Simulation summary

LDA run on tetragonal URhSn₅ (P4/mmm) finished: net spin moment = 0.31 μB/atom
MGGAC run on trigonal NiAgB₂Cl₈ (P-3m1) finished: net spin moment = 0.08 μB/atom
GGA-PBEsol run on monoclinic ordered CrZr₀.₅Ti₀.₅N₂ (C2/m), ↑↑↓ spin order finished: net spin moment = 0.05 μB/atom
rev-vdW-DF2 run on rhombohedral Ca₂MnI₆ (R-3) finished: net spin moment = 0.56 μB/atom
PBEsol+SOC run on trigonal VPbGe (P3₁12) finished: net spin moment = 0.13 μB/atom
GGA-PBEsol run on Nb5TiC3N3 (P3m1) finished: net spin moment = 0.05 μB/atom
SOGGA11 run on trigonal Fe₇Co₂ (P-3m1) finished: net spin moment = 2.35 μB/atom
r²SCAN run on tetragonal CoPd₆Al (P4/mmm) (remark: not the ground state) finished: net spin moment = 0.00 μB/atom
revTPSS run on tetragonal FePdSb (P4/nmm) finished: net spin moment = 0.88 μB/atom
GGA-PBEsol run on tetragonal MnCo₂Al₃ (P4/mmm) finished: net spin moment = 0.30 μB/atom
HSE run on cubic NpP (Pm-3m) finished: net spin moment = 1.98 μB/atom
LDA run on tetragonal CaCrRh₂ (P4/mmm), pressurized to 9 GPa finished: net spin moment = 0.00 μB/atom
MS-B86bl run on orthorhombic TbCuC₂ (Amm2) finished: net spin moment = 1.47 μB/atom
HSE run on orthorhombic MgV₂O₄ (Cmcm) finished: net spin moment = 0.57 μB/atom
rSCAN run on monoclinic LiFeBr₂I₂ (C2), +1.5% biaxial (001) strain at constant perpendicular cell length finished: net spin moment = 0.00 μB/atom
r²SCAN run on SrVF6 (C2/m), on the lattice of SrMoF6 finished: net spin moment = 0.12 μB/atom